First-principles data

[GGA-PBEsol] TiCrAlC (P3m1), +3% uniaxial strain along [0001], other dimensions held: average nearest-neighbour interatomic distance = 2.194 Å, shortest Ti nearest-neighbour distance = 2.076 Å, longest Ti–neighbour distance in the first coordination sphere = 2.080 Å
[HSE] WSnS4 (P-6m2) (remark: doubtful: the step to a band edge, which was taken from another method's bands, may not hold here): calculated energy band gap = 0.33 eV